First-principles data

Fr2YAgF6 (Fm-3m) by r²SCAN + SOC → band gap Eg including spin-orbit coupling (r2SCAN) 3.70 eV
Ta2MoMn (Fm-3m) by r²SCAN → magnetic moment at the Ta site -0.22 Bohr magnetons, magnetic moment at the Mo site 0.17 Bohr magnetons, magnetic moment at the Mn site 1.15 Bohr magnetons